Simulation summary

Al4N3P in No. 6 / PET-OMat-S (machine-learned potential) / elastic Debye temperature 766.8 K
Sn2Ge3C in No. 44 / DFT-r2SCAN / elastic Debye temperature 326.2 K
La2Rh intermetallic in No. 166 / DFT-PBEsol (remark: doubtful: it relaxed to a cell whose proportions differ from the given one's by over 8%) / elastic Debye temperature 145.2 K
WAu5 intermetallic in No. 65 / DFT-PBEsol / elastic Debye temperature 191.0 K
BaSr2TiSn2O9 in No. 156 / DFT-PBEsol / elastic Debye temperature 551.5 K
Ag2ZnHfTe4 in I-42m / DFT-PBEsol / elastic Debye temperature 125.7 K
Sc2RuCo intermetallic in No. 123 / DFT-HSE06 / elastic Debye temperature 455.2 K
In2Al4P5Sb in No. 156 / DFT-PBEsol / elastic Debye temperature 365.2 K
magnesium beryllium selenide MgBeSe2 in No. 122 / DFT-r2SCAN / elastic Debye temperature 341.5 K
Sc2SbSe in P4/mmm / DFT-PBEsol / elastic Debye temperature 339.3 K
cesium copper fluoride CsCuF5 in No. 71 / DFT-r2SCAN / elastic Debye temperature 248.8 K
Cu2CdSiSe2Te2 in No. 42 / DFT-PBEsol / elastic Debye temperature 231.9 K
CaB2C2 in Pnnm / DFT (LDA) / elastic Debye temperature 961.2 K
scheelite-type yttrium orthoarsenate / DFT-PBEsol / elastic Debye temperature 538.6 K
lead hafnium oxide (PbHfO3) in No. 11 / DFT-PBEsol / elastic Debye temperature 308.1 K
Ba2CaMgZn2Se6 in No. 12 / PET-OMat-S (machine-learned potential) / elastic Debye temperature 213.2 K
SnB2TiO6 in No. 148 / DFT-PBEsol / elastic Debye temperature 524.0 K
strontium lead telluride SrPb2Te3 in No. 164 / DFT-HSE06 / elastic Debye temperature 185.8 K
CuAl2AsTe2 in No. 119 / DFT-PBEsol / elastic Debye temperature 275.3 K
magnesium metasilicate (MgSiO3) in No. 155 / DFT-PBEsol / elastic Debye temperature 933.4 K; vs lab value: MgSiO3 (phase not stated): Debye temperature 710 K
bismuth orthoniobate (BiNbO4) in No. 8 / DFT-PBEsol / elastic Debye temperature 287.6 K
strontium calcium selenide Sr2CaSe3 in No. 164 / DFT-PBEsol / elastic Debye temperature 284.8 K
niobium platinum silicide Nb2PtSi2 in No. 71 / DFT-HSE06 / elastic Debye temperature 468.5 K
cadmium antimonide CdSb2 in No. 33 / PET-OMat-S (machine-learned potential) / elastic Debye temperature 163.6 K
Ca2Bi3 intermetallic in No. 71 / DFT-r2SCAN / elastic Debye temperature 151.1 K
Li6S2Se in I4/mmm / DFT-PBEsol / elastic Debye temperature 497.3 K
WRuIr2 in I-4m2 / DFT-PBEsol / elastic Debye temperature 455.3 K
Rb3ClBr2 in No. 164 / DFT-PBEsol / elastic Debye temperature 148.2 K
strontium carbonate (SrCO3) in No. 160 / DFT-PBEsol / elastic Debye temperature 405.9 K
CsRbLi2Zn2S4 in No. 5 / PET-OMat-S (machine-learned potential) / elastic Debye temperature 203.5 K
BeHgGeSe4 in No. 82 / DFT-PBEsol / elastic Debye temperature 225.4 K
Al5As3Se3 in No. 25 / DFT-PBEsol / elastic Debye temperature 302.2 K